First-principles data

crystal & space group & case & experiment & theory & remark & result \\
\hline
Bi$_2$Ga$_2$InP & I$\bar{4}$m2, no. 119 & - & - & DFT-LDA & - & ΔH$_f$ 0.0 eV per atom \\
InTi & P4/mmm, no. 123 & - & - & DFT (PBE) & without LO-TO splitting & top zone-centre optical mode 226 cm-1 \\
S$_4$SnZr & - & free-standing 2D crystal, -0.5% biaxial strain in its plane & - & DFT (PBE) & doubtful: the gap is so narrow that the bands may be inverted & m$_h$* (harmonic average over directions) 0.335 m_e \\
high quartz (silicon dioxide) & - & +4.5% biaxial strain in the (0001) plane & unstrained SiO2 (amorphous): band gap = 9.1 eV & WC & - & theoretical electronic band gap 5.7 eV \\